{"formula": "Hg6Tl", "sg": "R-3", "xc": "r²SCAN+rVV10", "net magnetization [μ_B/atom]": 0.00}
{"formula": "Rb3Hg2Cl2F5", "sg": "I4/mmm", "xc": "r2SCAN", "net magnetization [μ_B/atom]": 0.00}